First-principles data

Compound	System	Method	Remark	Result
free-standing (111) slab of monoclinic (P21/c) ZrO2 with 6 cation layers	bare, 1 Si replacing Zr per 49 Å² cell, dopants in the middle layers of the film	one-shot HSE06 on r2SCAN+rVV10 orbitals and geometries	not checked against measurements	solution energy (taking up α-cristobalite and giving off monoclinic ZrO2) 2.209 eV per Si
a free-standing (001) film of 6 cation layers cut from antipolar orthorhombic (Pbca) HfO2	indexed on a 10.0 × 5.2 × 5.0 Å cell, bare, doped with 1 Si for Hf per 52 Å² cell, dopants in the middle layers	r2SCAN on r2SCAN+rVV10 geometries	not checked against measurements	solution energy (taking up α-cristobalite and giving off monoclinic HfO2) 2.220 eV per Si; magnitude of the change on doping in the vacuum-level step 0.08 eV
a free-standing (111) film of 6 cation layers cut from polar orthorhombic (Pca21) Hf0.5Zr0.5O2	polar axis c, Hf and Zr in alternate planes, with 1 × (OH⁻ added on the positive face and H⁺ added on the negative face), doped with 1 Si for Hf per 45 Å² cell, dopants in the outermost cation layer at the polarization's negative face	r2SCAN+rVV10	not checked against measurements; includes a lasting rearrangement of the host	solution energy (taking up α-cristobalite and giving off monoclinic HfO2) 0.689 eV per Si
C2/m β-Ga2O3 as a free-standing (100) film of 6 cation layers	indexed on a 12.2 × 3.0 × 5.8 Å cell, 2×1 cell, bare, doped with 1 Si for Ga and 1 N for O per 35 Å² cell, dopants in the middle layers	r2SCAN on r2SCAN+rVV10 geometries	not checked against measurements	solution energy (taking up α-cristobalite and NH3 and giving off β-Ga2O3 and H2O) 2.211 eV per Si; magnitude of the change on doping in the vacuum-level step 0.70 eV